Simulation summary

r2SCAN+rVV10 run on Bi4MnTe7 (C2/m, #12) finished: Bi 6s orbital occupancy per atom = 2.0, normalized first moment of the occupied Bi 6s projected density of states about the VBM = -10.79 eV, Bi 6p orbital occupancy per atom = 2.6, Mn 3d orbital occupancy per atom = 5.4, normalized first moment of the occupied Mn 3d projected density of states about the VBM = -3.26 eV, Te 5s orbital occupancy per atom = 1.9
r2SCAN meta-GGA run on YPt2Zn2 (P21/m) finished: computed electronic band gap E_g with SOC included = 0.00 eV
r2SCAN meta-GGA run on Ca2LaNi6Zn9 (P6/mmm, #191) finished: bulk modulus B_0 = 98 GPa
r2SCAN meta-GGA run on Ni3AuGa2 (P4/mmm, #123) finished: mean Bader effective charge Q_B of Ni = -0.14 e, mean Bader effective charge Q_B of Au = -0.36 e, mean Bader effective charge Q_B of Ga = 0.38 e
r2SCAN meta-GGA run on CaCoPN (P4/nmm, #129) finished: bulk modulus B_0 = 146 GPa
r2SCAN meta-GGA run on Cd(IO3)F (P212121, #19) finished: principal component of the electric field gradient at the fluorine site = 2.56 ×10²¹ V/m², asymmetry parameter η of the F EFG tensor = 0.10
r2SCAN meta-GGA run on SrCrIrP2 (I-4m2, #119) finished: computed electronic band gap E_g with SOC included = 0.00 eV
r2SCAN meta-GGA run on SrPt3In3 (P63/m, #176) finished: imaginary part of the dielectric constant due to interband transitions at 3 eV = 8.8, imaginary part of the dielectric constant due to interband transitions at 5 eV = 5.2
r2SCAN meta-GGA run on La2Pd2Al (C2/c, #15) finished: ρλ product along the least favorable axis = 24.2 ×10⁻¹⁶ Ω m²
r2SCAN meta-GGA run on LiRa2AtO6 (Fm-3m) finished: max. NQR freq. (O) = 2.66 MHz
r2SCAN meta-GGA run on La2FePtSi4 (Amm2, #38) finished: principal component of the electric field gradient at the iron site = 2.32 ×10²¹ V/m², asymmetry parameter η of the Fe EFG tensor = 0.81
r2SCAN meta-GGA run on V5RuGa2 (P-4m2) finished: imaginary part of the dielectric constant due to interband transitions at 3 eV = 20, imaginary part of the dielectric constant due to interband transitions at 5 eV = 10
r2SCAN meta-GGA run on ZrNiSn (P63mc, #186) finished: principal component of the electric field gradient at the zirconium site = -2.17 ×10²¹ V/m², asymmetry parameter η of the Zr EFG tensor = 0.00, modulus of the zirconium nuclear quadrupole coupling e²Qq/h = 9.24 MHz, max. NQR freq. (Zr) = 2.77 MHz, principal component of the electric field gradient at the nickel site = -0.80 ×10²¹ V/m², asymmetry parameter η of the Ni EFG tensor = 0.00
r2SCAN meta-GGA run on CaPt5P2 (Immm, #71) finished: CIELAB lightness = 74, a* coordinate in CIELAB color space = 1, b* coordinate in CIELAB colour space = 3, CIE 1976 a,b chroma = 3
r2SCAN meta-GGA run on YTiTaO6 (P21/c, #14) finished: modulus of elasticity in shear = 82.8 GPa, elastic modulus = 214 GPa, Poisson's ratio = 0.29, ρ = 6.50 g/cm³, modulus of hydrostatic compression = 165 GPa, universal anisotropy index A^U = 0.21
r2SCAN meta-GGA run on Ag3Ga5 (Pmm2, #25) finished: ρλ product along the least favorable axis = 12.6 ×10⁻¹⁶ Ω m²